First-principles data

SiS2 [P21/c] by optB86b-vdW => theoretical density 2.24 g/cm³, energy relative to competing phases -420 meV/atom [lab value: SiS2 (orthorhombic, Ibam): density 2.04 g/cm³]
Hf4CdZn [Cmmm] by r2SCAN => theoretical density 11.96 g/cm³, energy relative to competing phases 25 meV/atom, E_coh 4.79 eV/atom, D(EF) 0.73 per eV per atom
Ca7Sb3O2 [I4/mmm] by vdW-DF-cx => theoretical density 3.98 g/cm³, energy relative to competing phases 39 meV/atom, D(EF) 0.32 per eV per atom
Bi2MnScO6 [C2/c] by r2SCAN => theoretical density 7.83 g/cm³, energy relative to competing phases 42 meV/atom, E_coh 4.99 eV/atom
scheelite-type AgReO4 by r2SCAN => theoretical density 7.12 g/cm³, energy relative to competing phases -147 meV/atom, E_coh 4.99 eV/atom [lab value: density 7.05 g/cm³ (298 K)]
MgCrVO4 [Imma] by r2SCAN+U => theoretical density 4.31 g/cm³, energy relative to competing phases 5 meV/atom
Hf5C4N [Immm] by r2SCAN => theoretical density 12.86 g/cm³, energy relative to competing phases -2 meV/atom, E_coh 8.01 eV/atom, D(EF) 0.14 per eV per atom
Nb3Te4S2 [C2/m] by r2SCAN => theoretical density 6.06 g/cm³, energy relative to competing phases 54 meV/atom, E_coh 4.55 eV/atom, D(EF) 0.34 per eV per atom
Ta7Mo5 [P4/mmm] by r2SCAN => theoretical density 14.34 g/cm³, energy relative to competing phases 4 meV/atom, E_coh 7.16 eV/atom, D(EF) 0.85 per eV per atom
Th6Mn23-type Lu6Fe23 by r2SCAN => theoretical density 9.12 g/cm³, energy relative to competing phases -35 meV/atom, E_coh 4.67 eV/atom, D(EF) 0.33 per eV per atom
Sc3Ir2 [I4/mmm] by r2SCAN => theoretical density 9.10 g/cm³, energy relative to competing phases 54 meV/atom, E_coh 6.17 eV/atom, D(EF) 0.49 per eV per atom
Sc8C2N3 [C2/m] by r2SCAN => theoretical density 3.61 g/cm³, energy relative to competing phases 23 meV/atom, E_coh 6.01 eV/atom, D(EF) 0.31 per eV per atom
cubic BaNbO3 by r2SCAN => theoretical density 6.70 g/cm³, energy relative to competing phases -19 meV/atom, E_coh 6.51 eV/atom
Y3HfN4 [Cmmm] by r2SCAN => theoretical density 7.61 g/cm³, energy relative to competing phases 10 meV/atom, D(EF) 0.14 per eV per atom
YZr3Ir2 [Fd-3m] by r2SCAN => theoretical density 9.59 g/cm³, energy relative to competing phases 178 meV/atom, E_coh 6.52 eV/atom, D(EF) 1.05 per eV per atom
CsErS2 [R-3m] by HSEsol => theoretical density 5.51 g/cm³, energy relative to competing phases -75 meV/atom
t-ZrO2 by r2SCAN => theoretical density 6.04 g/cm³, energy relative to competing phases 27 meV/atom, E_coh 7.51 eV/atom [lab value: density 6.1 g/cm³ (tetragonal, high-temperature form); ZrO2 (monoclinic, P21/c): cohesive energy 7.63 eV per atom (atomization enthalpy at 298 K, thermochemical cycle)]
ScHf4N4 [I4/m] by r2SCAN => theoretical density 11.66 g/cm³, energy relative to competing phases 77 meV/atom, E_coh 7.16 eV/atom, D(EF) 0.32 per eV per atom
Ca2Rh3Si [R-3m] by r2SCAN => theoretical density 6.76 g/cm³, energy relative to competing phases -13 meV/atom, E_coh 4.93 eV/atom, D(EF) 0.43 per eV per atom
RuZn3 [I4/mmm] by r2SCAN => theoretical density 9.11 g/cm³, energy relative to competing phases -30 meV/atom, E_coh 2.84 eV/atom, D(EF) 0.20 per eV per atom
EuGdCuO4 [I4mm] by r2SCAN+U => theoretical density 8.06 g/cm³, energy relative to competing phases 0 meV/atom
K2InSb [Pbcm] by r2SCAN => theoretical density 3.66 g/cm³, energy relative to competing phases 14 meV/atom, E_coh 2.18 eV/atom, D(EF) 0.07 per eV per atom
BaMg5Au3 [Cmcm] by r2SCAN => theoretical density 6.62 g/cm³, energy relative to competing phases 21 meV/atom, E_coh 2.85 eV/atom, D(EF) 0.53 per eV per atom
BiCu3O6 [Cmmm] by r2SCAN => theoretical density 7.36 g/cm³, energy relative to competing phases 95 meV/atom, E_coh 3.82 eV/atom, D(EF) 0.24 per eV per atom
La3TbO6 [R-3] by r2SCAN => theoretical density 6.34 g/cm³, energy relative to competing phases 7 meV/atom
LiBaSb [P6_3/mmc] by r2SCAN+rVV10 => theoretical density 4.66 g/cm³, energy relative to competing phases -69 meV/atom, E_coh 3.36 eV/atom
Cu2ZrTe3 [C2/m] by r2SCAN => theoretical density 6.54 g/cm³, energy relative to competing phases -38 meV/atom, E_coh 3.99 eV/atom
Ca2ZrO4 [Pbam] by r2SCAN => theoretical density 4.22 g/cm³, energy relative to competing phases -7 meV/atom, E_coh 6.53 eV/atom
LaAu3Si2 [Cmcm] by r2SCAN => theoretical density 11.28 g/cm³, energy relative to competing phases 0 meV/atom, E_coh 4.52 eV/atom, D(EF) 0.34 per eV per atom
Ni3(AsO4)2 [Cmce] by r2SCAN+U => theoretical density 5.52 g/cm³, energy relative to competing phases -25 meV/atom [lab value: Ni3(AsO4)2 (xanthiosite, P21/c): density 5.388 g/cm³ (X-ray density)]
HfPt5P [P4/mmm] by r2SCAN => theoretical density 17.83 g/cm³, energy relative to competing phases 2 meV/atom, E_coh 6.32 eV/atom, D(EF) 0.35 per eV per atom
Th4ZnGa3 [Imm2] by r2SCAN => theoretical density 9.74 g/cm³, energy relative to competing phases 16 meV/atom, E_coh 4.71 eV/atom, D(EF) 0.50 per eV per atom